Computed values

NaCuZn2H6 (Fm-3m) / PBE (remark: doubtful: the cell and its end members may not have kept one structure) / energy of mixing from NaZnH3 and CuZnH3 in the Pm-3m structure 4.928 meV/atom